Crystal	Space group	Case	Theory	Remark	Result
alpha-quartz SiO2	P3221	C on Si's site next to interstitial Cu, charge +2, spin 1/2, about C1 symmetry, nucleus: O with 2 Si at 1.65 to 1.68 Å and 1 Cu at 2.14 Å, 2.14 Å from the atom with the most spin	r2SCAN on HSE06 geometries	-	quadrupole coupling eQVzz/h of ¹⁷O 4.59 MHz; net spin on the atom (in its Voronoi cell) 0.081 electrons
defect complex V_In + 2 H near the heterointerface of an amorphous Al₂O₃ film on amorphous In₃GaZn₂O₈	-	z = 2.3 Å into amorphous In₃GaZn₂O₈, with z = 0 at interface 1	r2SCAN	one site in one model; shallow levels aren't counted	stable charge with the Fermi level at the VBM of amorphous In3GaZn2O8 1 e; stable charge with the Fermi level at the CBM of amorphous In3GaZn2O8 -1 e
Ru-site Mo in amorphous Ru₅₀Ti₅₀	-	averaged over the different sites	PBEsol on r2SCAN geometries	not checked against measurements; a learned potential made the glass; sites were chosen for an easy hop of the host's atom	binding energy to a neighbouring Ru vacancy (positive if they attract) -0.13 eV; barrier to hop into a neighbouring Ru vacancy 0.53 eV
SiO₂ on (001)-oriented Si	-	Si atom (bonded to 1 N at 1.82 Å and 3 Si at 2.35 to 2.43 Å; bonded to the added N; 5.0 Å into the Si from the interface) at N on Si's site with added H (charge 0; 3.5 Å into the Si from the interface) in a stack	HSE06 ΔSCF	atoms' shifts narrowly missed their lab check; one small model of the interface; the frozen core made Si's shifts 12% too large in test molecules	core-level Si 2p binding-energy shift (relative to the mean line inside the Si without the defect) 0.98 eV